Formula, System, Theory, Remark, Result
amorphous-phase Hf₂Si₂O₅N₂, "reaction Si-N + H2 → Si-H + H-N of one molecule with one Si-N bond, for a single 1.78 Å bond selected for a low-lying final state, target Si attached to 3 O and 1 N, leaving N 3-fold coordinated by Si at 116° and 120° to the bond", r2SCAN+rVV10, this method missed its lab check on reaction energies; a learned potential made the glass; the search is unsure in glasses with a metal, free energy change of the reaction at 25 °C with every gaseous species at 1 bar -0.66 eV; free energy change of the reaction at 400 °C with every gaseous species at 1 bar -0.17 eV; free energy change of the reaction at 900 °C with every gaseous species at 1 bar 0.50 eV
amorphous SiO₂ slab carrying 4.1 F atoms per nm² of surface, "etch step (*O)2SiF2 + H(g) → (*O)SiHF2 + *O• (H• breaking the Si-O back bond, from the Si side), initial bond lengths of one Si at the site: Si–F 1.56, 1.58 Å and Si–O 1.60, 1.61 Å, 1.60 Å bond cleaved, 1.45 nm² cell", HSE06-D3(BJ)//r2SCAN+rVV10, "not checked against measurements; one patch of a glass that a learned potential made; one site of one small amorphous model; the surface is metastable, as it has a lower form", E_ads of the reactant (negative if bound) -0.05 eV